DFT results

Compound, Space group, System, Method, Remark, Work function [eV]
MgYCu2, Fm-3m, "(110) surface, 11.6 Å film", HSE06, -, 3.1
Ti2Mo3 (11-20), "R-3m, No. 166", 11.0 Å film, HSE06, -, 4.7
Cs2TcBr6 (110), "Fm-3m, No. 225", 11.1 Å film, r2SCAN, -, 5.5
CaHfIr, P4/nmm, "(100) surface, 9.0 Å film", r2SCAN, -, 3.3
LaCo2Zn5 (010), "Immm, No. 71", 7.2 Å film, PBEsol, -, 4.1
iron platinum (FePt), "C2/m, No. 12", "(100) face, 17.3 Å film", rev-vdW-DF2, -, 5.3
FeCoPI, "Pmm2, No. 25", "freestanding sheet, 2 layers", r2SCAN+rVV10, doubtful, 3.1
La3AuGa3Ge2 (10-10), "P-62m, No. 189", 18.9 Å film, HISS, -, 2.5
Mn2Ga2Si, -, "(0001) thin film, about 10 Å thick (on the ordered crystal's own axes), with Al for the outermost Ga", SOGGA, -, 4.0
Ag5Al, -, "(11-20) thin film, about 9 Å thick ({110} on the underlying cubic axes), with Pd for the outermost Ag", HISS, -, 4.7
Ta2NbMo8 (100), "C2/m, No. 12", 7.8 Å film, r2SCAN, -, 4.1
Fe2Co3Pt4 (001), "C2/m, No. 12", 15.0 Å film, LDA, -, 4.5
LaYS2, R-3m, "(11-20) surface, 5.9 Å film", r2SCAN, -, 2.3
half-Heusler ZrIrAs (110), -, 17.2 Å film, rev-vdW-DF2, -, 4.1
Ni2AuIn4, -, "(10-11) thin film, about 7 Å thick (on the ordered crystal's own axes), with Bi for the outermost In", r2SCAN, -, 4.2
Y4CuIn (010), "P21/m, No. 11", 13.9 Å film, LDA, -, 2.2